DFT results

surface reaction SiH$_3$Cl* → SiH$_2$Cl* + H* on the (110) face of CsCl-type RuSi with mixed Ru–Si termination and 6.2 preadsorbed CO per nm², surface cell area 0.97 nm² | r2SCAN+rVV10//rev-vdW-DF2 (remark: not checked against measurements; it may split as it lands) | Δ$_r$E for separately adsorbed species: -0.40 eV
H transfer from adsorbed CH$_3$CH(CH$_3$)OH to the surface, leaving adsorbed CH$_3$CH(CH$_2$)OH, on Ru(0001) already bearing 1.9 MeCp ligands per square nanometer, surface cell area 1.59 nm² | rev-vdW-DF2 | length of the breaking C-H bond in the transition state: 1.53 Å | magnitude of the TS imaginary frequency with the slab atoms held fixed: 1032 cm^-1 | net Bader charge on the adsorbate in the activated complex: -0.21 e | zero-point vibrational energy correction to the forward reaction barrier: -0.17 eV
a free-standing (-111) film of 6 cation layers cut from monoclinic (P21/c) HfO2, with 2 H2O taken up on each face, doped with 2 N for O and 1 O vacancy per 44 Å² cell, dopants in the second cation layer | r2SCAN on r2SCAN+rVV10 geometries (remark: not checked against measurements; sensitive to the arrangement of H) | dopant-induced shift in the vacuum-level step ΔE$_{vac}$ (dopant side minus far side): 0.32 eV
breaking of the tungsten-oxygen (W-O) bond of the WO$_3$ model cluster WO$_2$(OH)-OWO$_2$OH by ethanedioic acid in water, 3 extra explicit H2O, [etchant] = 1 M, incoming ligand coordinates to the metal first | ωB97M-V/C-PCM//B3LYP-D4 (remark: this method missed its lab check; the change with temperature is unreliable; the metal has fewer neighbors than in many solids, so may react far more easily than its film; the metal may hold too few waters; ωB97M-V's barriers on metals are below measured ones; forms with a further bridge, which can be much lower, were left out) | log10 k (Eyring, per bond, k in s⁻¹, 80 °C, 1 M etchant): 6.0
monoclinic Ga2O3, Ga-site Tc, charge +2, spin 1, on the Ga site with 6 O at a mean 2.00 Å, about C1 symmetry, nucleus: O with 2 Ga at 1.87 to 2.02 Å and 1 Tc at 1.95 Å, 1.95 Å from the atom with the most spin | HSE06 | ¹⁷O isotropic hyperfine coupling constant: -5.73 MHz | A$_{dip}$(¹⁷O) (A∥ = A$_{iso}$ + 2A_dip): -6.89 MHz | ¹⁷O quadrupolar coupling constant C$_Q$: 4.78 MHz | EFG asymmetry parameter η: 0.52 | Voronoi spin population of the atom: 0.135 electrons | net s-electron spin within the atom's projector augmented-wave sphere: 0.002 electrons
F-43m BAs containing 5.7×10²⁰ cm⁻³ of Si_B defects (1.56% of B sites), periodic dopants in the neutral charge state, lattice vectors of the r2SCAN-relaxed undoped host, spin-orbit effects omitted | LAK on r2SCAN geometries (remark: the same calculation in HSE06 missed its lab check) | electron effective mass from the plasma frequency (undoped host, rigid bands, same n): 0.335 m0 | unscreened plasma energy of the undoped host in the rigid-band approximation at the same electron concentration: 1.53 eV
amorphous SiOₓ with x = 1.75 (modelled as Si40O70), reaction Si-Si + NH3 → Si-NH2 + H-Si of one molecule with one Si-Si bond, at one 2.31 Å bond picked as typical, with the attacked Si bonded to 3 O and 1 Si, and the leaving Si to 3 O and 1 Si at angles of 104°, 112° and 113° to the bond | PBE0-D3(BJ) on r2SCAN+rVV10 geometries (remark: barely checked against measurements; the glass is a bond-switching model; other bonds change too; probably about 0.2 eV too low, to judge by coupled cluster on molecules; includes the molecule's move from another atom, where it may react more easily) | transition-state energy above the molecule's lowest state beside the bond: 3.01 eV
clean, 2×1-reconstructed (001) face of germanium, band of the scissor of PH2 bonded to Ge (one mode per cell) at the reacting site after the step PH3(g) → PH2* + H* (at the two atoms of one dimer (bare Ge and bare Ge)), cell area 2.6 nm² | PBEsol (remark: the product may have lower forms) | harmonic wavenumber: 1028 cm^-1
clean C54-TiSi$_2$(001) slab, F atom (in F4Ta; bonded to Ta; one of 2 alike) of reacted TaF5 (split into F4Ta (on Si and Ti) and F (on Ti)), surface coverage 0.64 nm⁻² | PBEsol ΔSCF on r2SCAN+rVV10 geometries (remark: not checked against measurements; the thin slab distorts; the surface is metastable, as it has a lower form; other products may be lower) | ΔE$_B$(F 1s) + Φ(adsorbate-free surface), relative to the average over 5 F bonded to Ta in gaseous TaF$_5$: -4.60 eV
fluorinated monoclinic ZrO2(-111), with 18.0 F per nm², ligand transfer F* + BBr3 → Br* + BFBr2, which hands Br to a top Zr atom (originally bonded to 5 F and 3 O), 1.33 nm² cell | r2SCAN+rVV10 (remark: this method missed its lab check on barriers; a higher saddle may lie on the way; includes a rearrangement after desorption; the starting site has a lower form; the surface is metastable, as it has a lower form) | overall activation energy with desorption included, taken as the largest climb from any state to a later one: 0.42 eV
rutile stannic oxide (P4$_2$/mnm), substitutional scandium on the tin site (Sc$_{Sn}$), charge 0, spin 1/2, about Cs symmetry, nucleus: Sn with 6 O at 2.06 to 2.08 Å, 4.8 Å from the atom with the most spin, mean of 2 alike | r2SCAN on HSE06 geometries | Voronoi spin population of the atom: 0.000 electrons
bare (110) surface of rutile TiO$_2$, surface O atom (bonded to H and 2 Ti; level with the adsorbate-free surface's top heavy atom) beside the adsorbed product of the step MeOH → OMe* + H* (MeOH dissociates at a bond to H), surface coverage 0.87 nm⁻² | PBEsol ΔSCF on r2SCAN+rVV10 geometries (remark: the product may have lower forms) | O 1s core ionization energy (relative to the vacuum level of the surface with no adsorbate, calibrated using one experimental peak): 537.21 eV | O 1s core-level shift with respect to the substrate line: 1.10 eV